Calculated properties

At the PET-OMat-S (machine-learned potential) level, tetragonal ZrAgGe in No. 139 shows a bulk modulus of 108 GPa.